RbLiF2 (010) (No. 15) (2 Li termination above F, from the bulk band edges) was studied in HSE, where its CBM depth below vacuum equals -0.37 eV. Within HSE, Ba4HfTi3O12 (110) (No. 107) (a half layer of O termination above Ba2HfTiO2, from the bulk band edges) is found to have a CBM depth below vacuum of 3.31 eV.